Calculated properties

Sc2AgAu [P4/mmm] | DFT (r2SCAN) | interband ε2 (0.5 eV) 67 | interband ε2 (0.75 eV) 21 | interband ε2 (1 eV) 8.8 | interband ε2 (1.25 eV) 6.1 | interband ε2 (1.5 eV) 6.9 | interband ε2 (2 eV) 5.2